Simulation summary

- hexagonal BaAg5 (10-10) on monoclinic Ga2O3 (100): r2SCAN+rVV10 (remark: this method failed a lab check: work of separation) work of interfacial separation 1.23 J/m^2
- rhombohedral BaSnF6 (11-20) on trigonal ZrS2 (0001): r2SCAN+rVV10 work of interfacial separation 0.217 J/m^2, shortest film–substrate distance 2.90 angstrom, interfacial dipole shift 0.212 eV
- cubic GaAs (110) on cubic ZnSe (110): r2SCAN+rVV10 work of interfacial separation 1.35 J/m^2, shortest film–substrate distance 2.40 angstrom, interfacial dipole shift 0.00818 eV
- hexagonal NdGa2 (0001) on hexagonal LaGa2 (0001), coincidence cell 4: r2SCAN+rVV10 work of interfacial separation 3.22 J/m^2, shortest film–substrate distance 3.26 angstrom, contact potential difference Φ(NdGa2) − Φ(LaGa2) -0.864 eV
- cubic Xe (100) on cubic SrS (100): r2SCAN+rVV10 work of interfacial separation 0.186 J/m^2, shortest film–substrate distance 3.67 angstrom, interfacial dipole shift -0.328 eV
- tetragonal Sn (110) on cubic ZnS (110): r2SCAN+rVV10 (remark: this method failed a lab check: work of separation) work of interfacial separation 0.629 J/m^2
- trirutile-type MgTa2O6 (100) on B1 CdO (100): r2SCAN+rVV10 work of interfacial separation 0.769 J/m^2, shortest film–substrate distance 1.88 angstrom, interfacial dipole shift 2.63 eV
- face-centered cubic Pt (100) on rhombohedral NaHoS2 (10-14): r2SCAN+rVV10 (remark: this method failed a lab check: work of separation) work of interfacial separation 1.87 J/m^2
- marcasite-type NiSb2 (010) on rhombohedral MgAl2Se4 (0001): r2SCAN+rVV10 (remark: this method failed a lab check: work of separation) work of interfacial separation 0.227 J/m^2
- NaCl-type TbTe (100) on D0a Cu3Al (001): r2SCAN+rVV10 work of interfacial separation 1.47 J/m^2, shortest film–substrate distance 2.58 angstrom, contact potential difference Φ(TbTe) − Φ(Cu3Al) -1.41 eV
- P63mc AlN(0001)A on Pnnm InS(101): r2SCAN+rVV10 work of interfacial separation 2.48 J/m^2, shortest film–substrate distance 2.16 angstrom, interfacial dipole shift -1.47 eV
- cubic SrMg (110) on fcc Ni (111), coincidence cell 2: r2SCAN+rVV10 work of interfacial separation 2.46 J/m^2, shortest film–substrate distance 2.52 angstrom, contact potential difference Φ(SrMg) − Φ(Ni) -2.10 eV
- orthorhombic ScAlN2 (010) [wurtzite (10-10)] on monoclinic BiScO3 (010): r2SCAN+rVV10 work of interfacial separation 1.80 J/m^2, shortest film–substrate distance 2.00 angstrom
- trigonal SrMg2Bi2 (0001) on cubic Rb2SnCl6 (111): r2SCAN+rVV10 work of interfacial separation 0.616 J/m^2, shortest film–substrate distance 2.28 angstrom, interfacial dipole shift -1.31 eV
- fluorite-type PtIn2 (111) on GaSe (0001) (P6_3/mmc): r2SCAN+rVV10 (remark: this method failed a lab check: work of separation) work of interfacial separation 0.321 J/m^2
- cubic ZnS (110) on cubic InAs (110): r2SCAN+rVV10 work of interfacial separation 0.353 J/m^2, shortest film–substrate distance 2.33 angstrom, interfacial dipole shift 0.223 eV
- β-TeO3 (10-11) on rhombohedral Ba2PCl (10-14): r2SCAN+rVV10 work of interfacial separation 5.53 J/m^2, shortest film–substrate distance 1.57 angstrom, interfacial dipole shift 4.10 eV
- tetragonal TeO2 (101) on rhombohedral Ga2O3 (10-11), coincidence cell 2: r2SCAN+rVV10 work of interfacial separation 1.27 J/m^2, shortest film–substrate distance 1.87 angstrom, interfacial dipole shift -0.750 eV
- bilayer WS2 (group 160): r2SCAN+rVV10 (remark: this method failed a lab check: work of separation) interlayer separation energy 0.339 J/m^2
- face-centered cubic Ac (111) on rhombohedral RbLuSe2 (11-20), coincidence cell 2: r2SCAN+rVV10 (remark: this method failed a lab check: work of separation) work of interfacial separation 0.874 J/m^2
- NaCl-type TbAs (100) on hexagonal TaSi2 (0001): r2SCAN+rVV10 work of interfacial separation 1.98 J/m^2, shortest film–substrate distance 2.63 angstrom, contact potential difference Φ(TbAs) − Φ(TaSi2) -0.269 eV
- tetragonal CrO2 (101) on tetragonal Ga2Te5 (121): r2SCAN+rVV10 (remark: this method failed a lab check: work of separation) work of interfacial separation 0.735 J/m^2
- hexagonal TaS2 (0001) on orthorhombic Sr2Nb2O7 (010): r2SCAN+rVV10 (remark: this method failed a lab check: work of separation) work of interfacial separation 0.388 J/m^2
- monoclinic TaS3 (10-2) on ReO3-type ScF3 (110): r2SCAN+rVV10 (remark: this method failed a lab check: work of separation) work of interfacial separation 0.252 J/m^2
- body-centered cubic Ag3PO4 (110) on cubic TiPtSn (110): r2SCAN+rVV10 work of interfacial separation 2.22 J/m^2, shortest film–substrate distance 1.87 angstrom, interfacial dipole shift 0.737 eV
- I4/mmm In(101) on P4/mbm Mo3B2(100): r2SCAN+rVV10 work of interfacial separation 3.21 J/m^2, shortest film–substrate distance 2.59 angstrom, contact potential difference Φ(In) − Φ(Mo3B2) 0.163 eV
- Im-3m V(110) on Fm-3m Cs2GeF6(111): r2SCAN+rVV10 (remark: this method failed a lab check: work of separation) work of interfacial separation 0.177 J/m^2
- Fm-3m Pt(100) on Cmcm TiSi2(010): r2SCAN+rVV10 work of interfacial separation 5.13 J/m^2, shortest film–substrate distance 2.34 angstrom, contact potential difference Φ(Pt) − Φ(TiSi2) 1.53 eV
- cubic LaRh2 (111) on delafossite PtCoO2 (0001): r2SCAN+rVV10 work of interfacial separation 4.09 J/m^2, shortest film–substrate distance 2.00 angstrom, contact potential difference Φ(LaRh2) − Φ(PtCoO2) -4.93 eV
- orthorhombic VB (010) on α-Al (100): r2SCAN+rVV10 work of interfacial separation 3.72 J/m^2, shortest film–substrate distance 2.36 angstrom, contact potential difference Φ(VB) − Φ(Al) -0.322 eV
- triclinic HfZrO4 (001) [baddeleyite (001)] on rhombohedral BaSnF6 (10-10): r2SCAN+rVV10 work of interfacial separation 1.39 J/m^2, shortest film–substrate distance 2.02 angstrom, interfacial dipole shift 0.817 eV
- orthorhombic Ti9Se2 (100) on monoclinic HfS3 (001): r2SCAN+rVV10 (remark: this method failed a lab check: work of separation) work of interfacial separation 3.84 J/m^2